Compound & Case & Method & Remark & Result \\
\hline
β-Si3N4(0001) with 6.0 NH2 and 6.0 NH per nm² & band of the N-H stretch of hydrogen-bonded NH bonded to two Si (one mode per cell) at the reacting site after the step N-H* + SiPh(OMe)3 → N-SiPh(OMe)2* + MeOH, 1.5 nm² cell & rev-vdW-DF2 & the product may have lower forms & average bond length for the stretching mode 1.041 Å \\
α-cristobalite SiO2(101) surface with 4.9 single silanol groups per nm² & band of the O-H stretch of OH bonded to Si (one mode per cell) at the reacting site after the step O-HfI3* + H2O → O-HfI2(OH)* + HI (earlier: HfI4 binds at O-H and loses I as HI), in-plane cell area of 1.6 nm² & r²SCAN+rVV10 & the product may have lower forms & average bond length for the stretching mode 0.962 Å; longitudinal interatomic force constant (Cartesian IFC) of the bond 50.0 eV/Å² \\
(2×1) Si(001) with H termination everywhere else & band of the antisymmetric Si-H stretch of SiH3 bonded to Si (2 modes per cell) at the reacting site after the step SiH3CH3(g) → SiH3* + CH3* (at the two atoms of one dimer (bare Si and bare Si)), in-plane cell area of 2.4 nm² & r²SCAN+rVV10 & the product may have lower forms & average bond length for the stretching mode 1.486 Å; longitudinal interatomic force constant (Cartesian IFC) of the bond 16.5 eV/Å² \\